RPBE on r2SCAN geometries predicts that Ti_i migration in NiSi (Pnma) (b is the shortest and c the longest lattice vector) (remark: not checked against measurements) has an energy barrier for migration parallel to [010] of 2.17 eV, a migration energy in the (001) plane of 2.19 eV, a 3D migration barrier of 2.23 eV, a solution energy at the highest saddle point, relative to bulk Ti of 3.78 eV, an energy of the true interstitial relative to the lowest-energy configuration, in which it occupies a host site of 1.31 eV and a migration barrier for purely interstitial diffusion, without occupying a host lattice site of 0.90 eV.